Calculated properties

compound; space group; method; result
orthorhombic strontium cobaltite; Pna2₁, orthorhombic; r2SCAN+U shifted to the HSE06 gap; "refractive index n (λ → ∞) 2.33; electronic contribution to the dielectric constant 5.42; index of refraction at 589 nm 2.50; optical anisotropy Δn in the long-wavelength limit 0.315; optical birefringence at 589 nm 0.394; constringence 9.0"
Ca2PdGa6; C2/m; DFT-r2SCAN; "ε_2^inter(3 eV) 14; ε_2^inter(5 eV) 5.9"
orthorhombic IrSc₆Zn₅; Cmmm, orthorhombic; DFT-r2SCAN; "shear modulus 53.7 GPa; modulus of elasticity 135 GPa; Poisson's ratio 0.26; calculated density 6.04 g/cm^3; B 93.2 GPa; universal anisotropic index 0.99"
hexagonal Ag₁₂Ba₂In₇; P6̄, hexagonal; DFT-r2SCAN; E_form -0.19 eV per atom